Simulation summary

1. polar orthorhombic (Pca21) HfO2 with Y on 6.25% of the cation sites, Sc on 6.25% of the cation sites and compensating vacancies on 3.12% of the O sites, stress-free, one quasi-random Hf28Y2Sc2O62 cell, uniform polarization reversal with oxygen crossing the cation planes, through Pbcm: HSE06 on r²SCAN+rVV10 geometries calculated Eg (at the transition state) 4.88 eV
2. wz-AlN with a cation-site Cr concentration of 8.33%, zero stress, single Al44Cr4N48 SQS, homogeneous polarization switching via the nonpolar h-BN-like phase: HSE06 on r²SCAN+rVV10 geometries (remark: an electronic state is unsure) calculated Eg (at the transition state) 2.50 eV
3. Hf0.5Zr0.5O2 + 6.25 at.% La (cation basis), orthorhombic Pbca, antipolar, with 1.56% of O sites empty to balance the dopant charge, film constrained in plane to the (001) net of the polar phase, biaxially strained by +2%, own lowest-energy orientation, alloy modeled by one Hf15Zr15La2O63 SQS: HSE06 on r²SCAN+rVV10 geometries (remark: not checked against measurements) calculated Eg (counting any defect levels) 5.21 eV
4. antipolar orthorhombic (Pbca) HfO2, clamped to the polar phase's (011) plane at 0% biaxial strain, in its own lowest orientation: HSE06 on r²SCAN+rVV10 geometries (remark: not checked against measurements) calculated Eg 6.06 eV
5. 3-layer stack of MoSi2N4 in AbBcBbA BcCaCcB CaAbAaC stacking, stacking listed bottom to top, anions in uppercase: rev-vdW-DF2 with spin-orbit coupling (remark: not checked against measurements) calculated Eg 1.46 eV
6. Ti-doped tetragonal HfO2 (P42/nmc) with 6.25% of the cation sites substituted, film constrained in plane to the (111) net of the polar phase, biaxially strained by -1%, own lowest-energy orientation, alloy modeled by one Hf30Ti2O64 SQS: PBEsol (remark: not checked against measurements; the tetragonal cell is distorted, and is tetragonal only on average) calculated Eg (counting any defect levels) 3.40 eV
7. a 5-layer stack of WSe2 in AbA BcB AbA CaC AcA stacking, sites lettered from the bottom, anions in capitals: LDA (remark: not checked against measurements) calculated Eg 0.93 eV
8. stack of MoSe2, WSe2 and WSe2 (bottom to top) in AbA CaC BcB stacking, stacking notation starts at the bottom, capitals mark anions, common in-plane lattice imposed on the layers: r²SCAN+rVV10 (remark: not checked against measurements) calculated Eg 1.22 eV
9. wurtzite GaN with Sc on 41.7% of the cation sites, (0001) film at -1% biaxial strain, one quasi-random Ga28Sc20N48 cell, uniform polarization reversal through the layered hexagonal structure: HSE06 on r²SCAN+rVV10 geometries calculated Eg (at the transition state) 3.12 eV
10. Hf0.5Zr0.5O2:Sn (6.25 cat%) in the monoclinic P21/c phase, film constrained in plane to the (111) net of the polar phase, biaxially strained by 0%, own lowest-energy orientation, alloy modeled by one Hf15Zr15Sn2O64 SQS: HSE06 on r²SCAN+rVV10 geometries (remark: not checked against measurements; the monoclinic phase is strongly distorted) calculated Eg (counting any defect levels) 5.67 eV
11. polar orthorhombic (Pca21) HfO2 with La on 12.5% of the cation sites, Ge on 6.25% of the cation sites and compensating vacancies on 3.12% of the O sites, stress-free, one quasi-random Hf26La4Ge2O62 cell: r2SCAN (remark: not checked against measurements; the polar phase is strongly distorted) calculated Eg (counting any defect levels) 4.29 eV
12. rutile TiO2 supercell (8 formula units) containing 2 interstitial H plus 1 Ca substituting for Ti, minimum-energy configuration among those examined, no residual stress, sp. gr. Cm: DD-PBE0 on r²SCAN+rVV10 geometries (remark: not checked against measurements) calculated Eg 3.77 eV
13. Gd,F-codoped polar orthorhombic Hf0.5Zr0.5O2 (Pca2₁) with Gd on 3.12% of cation sites and F on 1.56% of anion sites, σ = 0, single SQS configuration, Zr16Hf15GdO63F: HSE06 on r²SCAN+rVV10 geometries (remark: not checked against measurements; 4f levels left out) calculated Eg (counting any defect levels) 5.70 eV
14. HfO2 (polar orthorhombic, No. 29) doped with Sc and Ta on 12.5% and 12.5% of the cation sites respectively, σ = 0, single SQS configuration, Hf24Sc4Ta4O64: HSE06 (remark: not checked against measurements) calculated Eg (counting any defect levels) 5.29 eV
15. wurtzite ZnO with Sr on 8.33% of the cation sites, stress-free, one quasi-random Zn44Sr4O48 cell: r2SCAN (remark: the same calculation in HSE06 missed its lab check) calculated Eg (counting any defect levels) 1.44 eV
16. monoclinic (P21/c) HfO2 with Al on 3.12% and Gd on 3.12% of cation sites and compensating vacancies on 1.56% of O sites, σ = 0, single SQS configuration, Hf30AlGdO63: HSE06 (remark: not checked against measurements; 4f levels left out) calculated Eg (counting any defect levels) 5.57 eV
17. polar orthorhombic (Pca21) Hf0.5Zr0.5O2 with Ti on 6.25% of the cation sites, (001) film at +3% biaxial strain, one quasi-random Hf15Zr15Ti2O64 cell: HSE06 on r²SCAN+rVV10 geometries (remark: not checked against measurements) calculated Eg (counting any defect levels) 4.79 eV
18. rock salt Al0.67Sc0.33N with Ga on 25% of the cation sites, stress-free, one quasi-random Al20Sc16Ga12N48 cell: r²SCAN+rVV10 (remark: the same calculation in HSE06 missed its lab check) calculated Eg (counting any defect levels) 1.97 eV
19. P21/c monoclinic phase of Hf0.5Zr0.5O2 with Al dopants on 6.25% of cation sites and Ta co-dopants on 6.25%, film constrained in plane to the (001) net of the polar phase, biaxially strained by -2%, own lowest-energy orientation, alloy modeled by one Hf14Zr14Al2Ta2O64 SQS: HSE06 on r²SCAN+rVV10 geometries (remark: not checked against measurements) calculated Eg (counting any defect levels) 5.16 eV
20. polar orthorhombic (Pca21) Hf0.5Zr0.5O2 with uncompensated vacancies on 1.56% of the O sites, stress-free, one quasi-random Hf16Zr16O63 cell: HSE06 on r²SCAN+rVV10 geometries (remark: not checked against measurements) calculated Eg (counting any defect levels) 2.42 eV
21. Co-doped tetragonal (P42/nmc) Hf0.5Zr0.5O2 with Co on 9.38% of cation sites and compensating vacancies on 4.69% of O sites, σ = 0, single SQS configuration, Zr15Hf14Co3O61: r²SCAN+rVV10 (remark: not checked against measurements) calculated Eg (counting any defect levels) 2.00 eV
22. Y-doped layered hexagonal GaN (33.3% of cation sites, layers held flat), film constrained in plane to the (0001) net of the wurtzite phase, equibiaxial strain -1%, alloy modeled by one Ga32Y16N48 SQS: HSE06 on r²SCAN+rVV10 geometries (remark: this method missed its lab check) calculated Eg (counting any defect levels) 2.69 eV
23. wz-Al0.75Sc0.25N with a cation-site Ga concentration of 16.7%, σ = 0, single SQS configuration, Al28Sc12Ga8N48: HSE06 (remark: this method missed its lab check) calculated Eg (counting any defect levels) 4.78 eV
24. polar o-ZrO2 with 6.25% of the cations replaced by K and 4.69% of the O sites left vacant as compensation, σ = 0, single SQS configuration, Zr30K2O61: HSE06 (remark: not checked against measurements; a more distorted form of the stress-free polar phase is lower) calculated Eg (counting any defect levels) 5.13 eV
25. wurtzite GaN with Ca on 8.33% of the cation sites and Si on 8.33% of the cation sites, (0001) film at -2% biaxial strain, one quasi-random Ga40Ca4Si4N48 cell: HSE06 on r²SCAN+rVV10 geometries (remark: this method missed its lab check) calculated Eg (counting any defect levels) 3.04 eV
26. Ga-doped tetragonal (P42/nmc) Hf0.5Zr0.5O2 with Ga on 6.25% of cation sites and compensating vacancies on 1.56% of O sites, film constrained in plane to the (001) net of the polar phase, biaxially strained by -2%, own lowest-energy orientation, alloy modeled by one Hf15Zr15Ga2O63 SQS: r²SCAN+rVV10 (remark: not checked against measurements; the tetragonal cell is distorted, and is tetragonal only on average) calculated Eg (counting any defect levels) 4.60 eV
27. non-polar orthorhombic (Pbcn) Hf0.5Zr0.5O2 with Gd on 6.25% of the cation sites and Ta on 6.25% of the cation sites, stress-free, one quasi-random Hf14Zr14Gd2Ta2O64 cell: HSE06 on r²SCAN+rVV10 geometries (remark: not checked against measurements; 4f levels left out) calculated Eg (counting any defect levels) 5.83 eV
28. (Ta, N)-codoped Hf0.5Zr0.5O2 in the antipolar Pbca structure (3.12% cation and 1.56% anion substitution, respectively), σ = 0, single SQS configuration, Zr16Hf15TaO63N: r²SCAN+rVV10 (remark: not checked against measurements) calculated Eg (counting any defect levels) 4.09 eV
29. HfO2:Nd (6.25 cat%) in the monoclinic P21/c phase with compensating V_O on 1.56% of sites, σ = 0, single SQS configuration, Hf30Nd2O63: HSE06 on r²SCAN+rVV10 geometries (remark: not checked against measurements; 4f levels left out) calculated Eg (counting any defect levels) 5.05 eV
30. oxygen-deficient, strontium-doped ZrO2 in the tetragonal P42/nmc structure (compensating vacancies on 3.12% of O sites, dopants on 6.25% of cation sites and filling one by one the adjacent cation layers stacked along b of the polar cell), supercell of Zr30Sr2O62, σij = 0 for all components: HSE06 (remark: not checked against measurements) calculated Eg (counting any defect levels) 5.34 eV
31. anatase polymorph of TiO2 doped substitutionally with 1 Sc (for Ti) and interstitially with 1 Li per 8 formula units, most stable arrangement identified, P1 cell fully relaxed at 0 GPa: PBEsol (remark: not checked against measurements; functionals give different space groups) calculated Eg 1.85 eV
32. TiO2 (brookite, 2 Ce in place of Ti per 8 f.u. cell), one quasi-random cell, stress-free, space group Pc: HSE06 on r²SCAN+rVV10 geometries (remark: not checked against measurements; the brookite cell's phonons weren't tested) calculated Eg 3.74 eV